Calculated properties

Crystal, Space group, Case, Method, Remark, Result
hexagonal TaInO2, P-6m2, -, SevenNet-0 (machine-learned potential), -, volume 15.1 Å^3/atom
orthorhombic Sn3SiC4, Amm2, atomic ordering with Ima2 symmetry, HSE, -, computed energy band gap 1.62 eV
orthorhombic Pb4C3Ge, Amm2, biaxially strained by -3% in the (010) plane, r²SCAN, doubtful, strain energy 17.06 meV per atom
VHfS2Se2, -, "freestanding sheet, uniaxial strain εxx = +1%, x ∥ shortest lattice vector", GGA-PBEsol, -, magnetic moment 0.18 μ_B/atom